Calculated properties

- 1 ML H on diamond(111), i.e. one H atom per top-layer C atom, etch step (*C)3CH + HF(g) → (*C)3CF + H2(g) (HF replacing H), computational cell spanning 0.88 nm² in the surface plane: r²SCAN+rVV10 bond length d_C–F in the product for the bond formed in the reaction 1.42 Å